{"compound": "(2,4-dimethylpentadienyl)(ethylcyclopentadienyl)ruthenium adsorbed on bare θ-TaN(0001), ending in Ta", "system": "coverage 1.12 per nm², intact", "method": "r2SCAN+rVV10", "remark": "the program warned about an electronic state; partly dissociated, with a bond stretched by over 18%; the surface is metastable, as it has a lower form; at best metastable, as a reacted form is lower in r2SCAN+rVV10", "largest change in ruthenium-carbon bond length on adsorption [Å]": 2.027, "largest change in carbon-hydrogen bond length on adsorption [Å]": 0.146, "largest-magnitude change in C-C bond length on adsorption (signed) [Å]": 0.103}